{"compound": "hydrogen interstitial (H_i) in the vicinity of the SiO2–4H-SiC(1-100) interface", "system": "1.7 Å from interface 1 in a-SiO2, bonded to 1 O for q = +1 and to 1 O for q = -1", "method": "HSE06", "remark": "one site in one model; its rebonding leaves an atom further out short of a bond; involves a charge that breaks a bond of the interface's own; the H stays a proton, with its electrons on the stack's own atoms", "total spin magnetisation in charge state -1 [μB]": 0.00, "nearest-neighbour distance of the H atom (H–O), q = -1 [Å]": 0.963, "IAO charge on the hydrogen atom (q = -1) [e]": 0.39}
{"compound": "hexagonal La2O3", "space_group": "P-3m1", "system": "Sn on La's site, net spin 0 μB at charge +1 and 1 μB at charge 0, in a metastable form at charge 0", "method": "DD-r²SCAN", "remark": "one charge is never the lowest (negative U); one vibration describes it poorly; from an extrapolated curve; such values missed their lab check", "HR factor, q = 0, starting at the q = +1 geometry": 91}
{"compound": "substitutional C at a Si site of the coincidence interface joining Si-terminated NiSi2(111) to O-terminated alpha-quartz SiO2(0001)", "system": "preferred site, area per solute 0.88 nm², surface cell ratio 7:4, relative rotation 19.1°, residual SiO2 strain 2.4% / 2.4%", "method": "r2SCAN", "remark": "an idealized interface, with no sites tried inside the SiO2; the partner has distorted", "closest C-Si separation at the solute atom [Å]": 1.99, "closest C-Ni separation at the solute atom [Å]": 2.27, "Q_Bader(C solute) [e]": -2.28, "C solute Voronoi volume [Å^3]": 12.1}
{"compound": "amorphous Al2O3/monolayer MoS2 stack", "system": "Al atom (bonded to 4 O at 1.81 to 1.85 Å and 1 F at 2.04 Å; bonded to the added F; 3.0 Å into the amorphous Al2O3 from the interface) at an O dangling bond (backed by two Al) with F in place of the O (charge 0; 2.0 Å into the amorphous Al2O3 from the interface) in a stack", "method": "r²SCAN ΔSCF on HSE06+D3(BJ) geometries", "remark": "atoms' shifts narrowly missed their lab check; one small model of the interface; the frozen core made Al's shifts 12% off in test molecules", "Al 2p BE shift vs. the same atom without the defect [eV]": 0.27}
{"compound": "Cu substituting for Ru at the coincidence interface of RuAl(110) with Ta-terminated WC-type TaN(0001)", "system": "one solute atom per 1.51 nm², matched at 6:10 surface cells, rotated by 24.7°, TaN strained by 1.6% and -0.5%", "method": "PBEsol", "remark": "the same calculation in r2SCAN missed its lab check; an idealized interface, with no sites tried inside the TaN; the conductor would break within itself first", "ΔW_sep per solute atom (Rice-Wang), solute on the RuAl fracture surface, negative for embrittlement [eV]": -0.67}
{"compound": "a-Ga-Zn-O (cation ratio Ga:Zn = 1:5)", "system": "Zn atom (neighbours O at 1.93, 1.99, 2.03 and 2.05 Å; nearest metal Zn at 2.79 Å; 2.67 Å from the defect) at an O vacancy holding one H (charge 0; as H on metal; the missing O was bonded to 1 Ga and 2 Zn; nearest metals Zn at 1.8 Å, Zn at 2.1 Å, Zn at 2.7 Å, Ga at 2.7 Å and Zn at 2.8 Å)", "method": "HSE06 on r²SCAN geometries", "remark": "not checked against measurements; a learned potential made the glass; the isotropic part lacks core polarization; this form is never the stable one in HSE06", "a_iso(⁶⁷Zn) [MHz]": 14.5, "⁶⁷Zn hyperfine tensor eigenvalue closest to zero [MHz]": 13.5, "principal value of A(⁶⁷Zn) with the second-largest magnitude [MHz]": 14.4, "⁶⁷Zn HFC tensor principal value of greatest magnitude [MHz]": 15.5}
{"compound": "adsorbate-free As-terminated Si(001) surface with 2×1 periodicity", "system": "neutral S atom on Si's site, periodic surface cell, 2.36 nm²", "method": "r²SCAN+rVV10", "remark": "this method missed its lab check; may include the trapping of the dopant's carrier; the dopant has lost some of that site's bonds", "energy change on moving the atom from the ninth to the fourth layer, between dimer rows [eV]": -0.02}
{"compound": "uncovered (111) face of rhodium", "system": "band of the antisymmetric C-H stretch of CH3 bonded to Si (6 modes per cell) at the reacting site after the step SiMe3(NMe2) → SiMe3* + NMe2*, supercell cross-section 1.0 nm²", "method": "r²SCAN+rVV10", "remark": "the product may have lower forms", "⟨d⟩ of the stretching bonds [Å]": 1.097, "longitudinal Cartesian force constant between the bonded atoms [eV/Å²]": 29.4}